Calculated properties

* Zr6N5 (space group C2/m, #12), F at the N position (site 1 of 3), 1 in 15: DFT-LDA DOS within ~0.4 eV of E_F 0.379 states/eV per atom
* Nb2FeS6 (space group C2/m, #12), 2D form, 2 layers: DFT (PBEsol) computed band gap 0.0 eV
* HfNbAg (space group P4/nmm), (100) surface, 6.8 Å film: r2SCAN+SOC (remark: doubtful: it includes the strain energy of another functional's geometry) surface energy γ 2.1 J m⁻²
* In3AuSr3Ge2 (space group P-62m, #189), (10-10)-oriented surface, 13.0 Å film: hybrid DFT (HSE06) computed band gap 0.0 eV
* Zr2N2O (space group I4/mmm, #139), (1 0 1)-oriented surface, 7.5 Å film: hybrid DFT (HSE06) computed direct gap E_g,dir 3.774 eV
* Cu3Pt4 (space group R3, #146), Au at the Pt position (site 1 of 2), 1 in 16: HISS DOS within ~0.4 eV of E_F 0.430 states/eV per atom
* In3AgRh2Y3 (space group P-62m, #189): DFT-LDA DOS within ~0.4 eV of E_F 0.612 states/eV per atom
* AlPt6Y2 (space group C2/m, #12), (0 0 1)-oriented surface, 18.0 Å film: optB88-vdW work function Φ 5.1 eV
* TlIO4 (space group I4_1/a, #88), neutral O vacancy, 24-atom cell, from the pure elements: GAM defect formation enthalpy ΔH_f -0.4 eV
* InAu5Pd6 (space group Immm, #71): DFT (PBEsol) ΔH_f -0.2 eV/atom
* ZnPtHfMg (space group F-43m, #216), (1 1 0)-oriented surface, 6.8 Å film: DFT (r2SCAN) surface energy γ 1.5 J m⁻²
* LuAu3 (space group Pmmn): WC ΔH_f -0.7 eV/atom
* Rh2LaP2 (space group P3_221, #154), neutral La self-interstitial, 30-atom cell: BEEF-vdW DOS within ~0.4 eV of E_F 0.510 states/eV per atom
* SrPd2InSn (space group P4/nmm): DFT (PBEsol) (remark: without LO-TO splitting) highest phonon wavenumber at q = 0 (without LO–TO splitting) 192 1/cm
* 3R-AlAgO2, Ru at the Ag position, 1 in 7: r2SCAN+rVV10 (remark: doubtful: differences from other cells or methods may come from unequal k-meshes, smearings or other settings) highest spin moment of any atom 1.726 μB
* CuPt-ordered GaInSb2, (11-20)-oriented surface, 4.5 Å film: DFT (r2SCAN) ionization energy 5.0 eV
* CoVS3 (space group P21/m): DFT (r2SCAN) mean atomic volume 15 Å³ per atom
* Na2CaP2O7 (space group P-1), neutral P vacancy (site 1 of 2), 48-atom cell: hybrid DFT (HSE06) (remark: doubtful) computed width of the largest electronic gap close to E_F 2.785 eV
* Ta2CSeTe (space group P3m1, #156), P at the C position, 1 in 7: PET-OMAD-S (machine-learned potential) (remark: doubtful: it includes the strain energy of another functional's geometry) substitutional energy 0.1 eV
* Al2GaY8 (space group P-1, #2), neutral Y vacancy (next to 3 Al, 1 Ga and 7 Y), 33-atom cell: mBEEF DOS within ~0.4 eV of E_F 0.957 states/eV per atom
* Ti3ZnC2 (space group P63/mmc), Mg substituting for Ti (3-fold site), 1 in 24: r2SCAN+SOC (remark: doubtful: it includes the strain energy of another functional's geometry) substitutional energy 2.2 eV
* Zn3HgTe4 (space group R3m, #160), Br at the Te position (site 4 of 4), 1 in 16: hybrid DFT (HSE06) substitutional energy 1.1 eV
* IrBaO3 (space group C2/c, #15), Sc at the Ba position (10-fold site), 1 in 6: optB88-vdW (remark: doubtful: it includes the strain energy of another functional's geometry) substitutional energy 0.1 eV
* MgMoF6 (space group C2/m), sheet, 2 layers: rVV10 highest spin moment of any atom 1.692 μB
* Sn2CdAs2 (space group R-3m, #166), Mg at the Cd position, 14.3% Mg: TPSS DOS within ~0.4 eV of E_F 0.310 states/eV per atom
* CaY2ZrO6 (space group R3): RS-DDH computed width of the largest electronic gap close to E_F 7.030 eV, computed gap between the highest occupied and lowest unoccupied levels 7.030 eV
* Sc6GeSe2S3 (space group C2/m, #12): DFT (r2SCAN) separation of the closest pair of atoms 2.595 Å
* Fe2Sr2LiN3 (space group C2/c, #15), neutral N vacancy (6-fold site), 32-atom cell: PBEsol+DMFT long-time d-shell moment in the paramagnet (maximum over sites) 2.242 μB, maximum instantaneous local moment of a d shell 2.600 μB
* aragonite CaCO3 (space group Pnma, #62), (0 0 1)-oriented surface, 15.9 Å film: HISS E_vac − E_CBM 0.6 eV
* BiGa4In, (11-20) surface slab, about 7 Å thick: DFT (r2SCAN) (remark: doubtful) DOS within ~0.2 eV of E_F 0.412 states/eV per atom
* ilmenite CdSnO3 (space group R-3), Zn substituting for Cd, 1 in 8: HLE17 computed width of the largest electronic gap close to E_F 2.022 eV, computed gap between the highest occupied and lowest unoccupied levels 2.022 eV; vs observed: undoped CdSnO3 (ilmenite, R-3): band gap 3.07 eV
* RhAgCaH6 (space group F-43m, #216), In at the Ca position, 1 in 8: DFT (r2SCAN) substitutional energy 4.6 eV